First-principles data

r2SCAN with semicore states predicts that an O atom (bonded to 2 Ga and 1 Zn at 1.84 to 1.95 Å) in amorphous InGaZnO4 of low density (4.75 g/cm³) (defect-free, quenched sample 6) (remark: such values missed their lab check; a learned potential made the glass) has a NQCC C_Q for ¹⁷O of 4.88 MHz.